We ran r2SCAN meta-GGA on Mo substituting for V in Nb2V3Rh (space group P63/mmc) (5.56% Mo) and found that its D(E) averaged from about 0.4 eV below to about 0.4 eV above E_F is 0.992 states/eV per atom.

We ran DFT-LDA on Cd substituting for Ta in alpha-Ta2C (space group P-3m1) (1 in 18) and found that its D(E) averaged from about 0.4 eV below to about 0.4 eV above E_F is 0.330 states/eV per atom.

We ran HSE06 hybrid DFT on Ni substituting for Zn in Ag5ZnSb (space group P4/mmm) (1 in 4) and found that its D(E) averaged from about 0.4 eV below to about 0.4 eV above E_F is 0.331 states/eV per atom.

We ran DFT (PBEsol) on neutral antisite tungsten on the molybdenum sublattice (site 4 of 4) in Mo3W5Ta (space group P-1) (36-atom cell) and found that its D(E) averaged from about 0.4 eV below to about 0.4 eV above E_F is 0.451 states/eV per atom.

We ran HSE06 hybrid DFT on vanadium incorporated on the niobium sublattice (site 1 of 2) in Nb2HfSi2C5 (space group Cm) (1 in 6) (remark: doubtful: the cell isn't fully relaxed) and found that its D(E) averaged from about 0.4 eV below to about 0.4 eV above E_F is 0.245 states/eV per atom.

When silicon incorporated on the carbon sublattice in GaV3C (space group Cmcm) (1 in 6) is calculated with r²SCAN+SOC, the D(E) averaged from about 0.4 eV below to about 0.4 eV above E_F is 0.661 states/eV per atom.

When Al5Ni3PtCo (space group P4mm) is calculated with r2SCAN meta-GGA, the D(E) averaged from about 0.4 eV below to about 0.4 eV above E_F is 0.440 states/eV per atom.

We ran DFT-LDA on Y3MoC3 (space group Cmcm) and found that its D(E) averaged from about 0.4 eV below to about 0.4 eV above E_F is 0.417 states/eV per atom.